Computed values

MnP-type IrSi (Pnma); optB88-vdW; density of states within about 0.4 eV of the Fermi level: 0.408 states/eV per atom